Calculated properties

According to r2SCAN, LiZn₂GaSe₄ (lithium zinc gallium selenide) [I4̄2m, tetragonal] has a crystallographic density Dx of 4.74 g/cm^3, an energy above the convex hull of competing phases of 2 meV/atom and a cohesion energy of 3.14 eV per atom. According to HSE06, Ge₂SeTe [R3̄m, rhombohedral] has a calculated direct band gap of 0.48 eV.